Calculated properties

Si2CGe in R3m, B substituting for C, 1 in 7 by PW91 (remark: doubtful: it includes the strain energy of another functional's geometry) => substitution energy -1.66 eV
Si8C7Ge in Pm, N substituting for C (site 1 of 7), 7.14% N by PBE (remark: doubtful: the cells may differ in a second way, such as a distortion that only some of them made, so their differences needn't come from the stated change) => electronic DOS in a window of about ±0.4 eV centered on the Fermi energy 0.121 states/eV per atom
ordered Zr0.5Hf0.5N(110) surface in P4/mmm, tetragonal, 9.1 Å film by LDA => electronic DOS in a window of about ±0.2 eV centered on the Fermi energy 0.364 states/eV per atom
GaYO3 in R-3c, rhombohedral by r2SCAN => E_form -2.95 eV atom⁻¹